Calculated properties

VO [Amm2, No. 38] was studied in r2SCAN+U, where its formation enthalpy equals -2.09 eV atom⁻¹. In experiments on VO (face-centred cubic, NaCl type, Fm-3m), the formation enthalpy is -432 kJ/mol (298 K).
RbMn₂Cl₆ [I4̄m2, No. 119] was studied in r2SCAN+U, where its formation enthalpy equals -1.57 eV atom⁻¹.